Crystal & Space group & System & Theory & Remark & Resonant frequency of phonon–defect scattering [THz] \\
\hline
3C-silicon carbide & - & iodine replacing carbon, defect charge of +3 & r2SCAN + T-matrix & not checked against measurements; the defect's scattering is probably a little low; a weak resonance can come from the cell's size & 4.0 \\
c-boron nitride & - & arsenic interstitial defect, defect charge of +3 & r2SCAN + T-matrix & not checked against measurements; the defect's scattering is probably a little low; a weak resonance can come from the cell's size & 7.5 \\
AlN (aluminum nitride) & - & hydrogen interstitial defect, defect charge of +1 & PBEsol (partly with r2SCAN force constants) + T-matrix & not checked against measurements; the defect's scattering is probably a little low; a weak resonance can come from the cell's size; rough, as an atom is too loosely held to be harmonic & 1.6 \\
diamond (carbon) & - & yttrium at a substitutional site, defect charge of -1 & HSE06 (partly with r2SCAN force constants) + T-matrix & not checked against measurements; from a small supercell, whose images affect the defect strongly & 3.6 \\
alpha-aluminum oxide & - & strontium replacing aluminum, charge state -1, Sr relaxed off-center & r2SCAN + T-matrix & not checked against measurements; the defect's scattering is probably a little low; a weak resonance can come from the cell's size & 3.7 \\
zinc-blende GaAs & F-43m & Ag on Ga's site, charge -2 & PBEsol (partly with r2SCAN force constants) + T-matrix & not checked against measurements; the defect's scattering is probably a little low; a weak resonance can come from the cell's size & 1.4 \\
Si (silicon) & - & magnesium interstitial defect, defect charge of +2 & HSE06 (partly with r2SCAN force constants) + T-matrix & not checked against measurements & 7.5 \\
ZnInGaO$_4$ (indium gallium zinc oxide) & R3m, no. 160 & sodium replacing gallium, ordered structure, -2 charge state & PBEsol (partly with r2SCAN force constants) + T-matrix & not checked against measurements; the defect's scattering is probably a little low; a weak resonance can come from the cell's size; the real, disordered material conducts heat much less well & 2.1 \\
cubic boron arsenide & F$\bar{4}$3m, no. 216 & zinc interstitial defect, defect charge of +2 & PBEsol (partly with r2SCAN force constants) + T-matrix & not checked against measurements & 3.5 \\
AlAs (aluminum arsenide) & - & antimony replacing aluminum, charge state q = 0 & PBEsol (partly with r2SCAN force constants) + T-matrix & not checked against measurements; from a small supercell, whose images affect the defect strongly & 1.3 \\
rutile stannic oxide & P4$_2$/mnm, no. 136 & molybdenum replacing tin, defect charge of +2 & PBEsol (partly with r2SCAN force constants) + T-matrix & not checked against measurements; the defect's scattering is probably a little low; a weak resonance can come from the cell's size; the change in the bonds probably reaches beyond the atoms calculated & 1.9 \\